First-principles data

Crystal & Space group & Case & Theory & Electron affinity χ [eV] \\
\hline
Cl1 Hg1 Tl1(100) surface & P4/nmm, tetragonal & thickness t = 4.4 Å & r2SCAN meta-GGA & 2.8 \\